Calculated properties

formula, symmetry, case, method, remark, result, lab value
Ni, "Fm-3m, no. 225", -, WC, -, density of states within about 0.2 eV of the Fermi level 1.640 states/eV per atom; mean Fermi velocity 2.845 10⁵ m/s; spin polarisation near the Fermi level -79.36 %; largest spin moment on one atom 0.646 μB, "ordered moment 0.6 μB (fcc, for Ni, 0 K, neutron diffraction)"
Au2LaCa2, "P4/mbm, no. 127", "(100) facet, 11.8 Å thick layer", HSE, doubtful, density of states within about 0.2 eV of the Fermi level 0.581 states/eV per atom, -
Zn2CuAg, "I-4m2, no. 119", "(100) facet, 7.4 Å thick layer", SCAN+rVV10, -, density of states within about 0.2 eV of the Fermi level 0.299 states/eV per atom, -
CuTiGeSi, "P4/nmm, no. 129", "(100) facet, 5.4 Å thick layer", r2SCAN+rVV10, -, density of states within about 0.2 eV of the Fermi level 0.613 states/eV per atom, -
Sn4Ru, "Ccce, no. 68", -, optB86b-vdW, doubtful, density of states within about 0.2 eV of the Fermi level 0.524 states/eV per atom, -
SnZnRhIr, -, "(110) thin film, roughly 9 Å in thickness, outermost Ir sites occupied by Co", GGA-PBEsol, -, density of states within about 0.2 eV of the Fermi level 0.634 states/eV per atom; spin polarisation near the Fermi level -36.56 %; largest spin moment on one atom 0.836 μB, -
In5NiCo4, "P4/mmm, no. 123", -, HSE, -, density of states within about 0.2 eV of the Fermi level 0.384 states/eV per atom; spin polarisation near the Fermi level -46.82 %; largest spin moment on one atom 1.615 μB, -
stage-2 lithiated graphite (LiC12), -, "2D form, 2 layers thick", DFT-LDA, -, density of states within about 0.2 eV of the Fermi level 0.139 states/eV per atom, -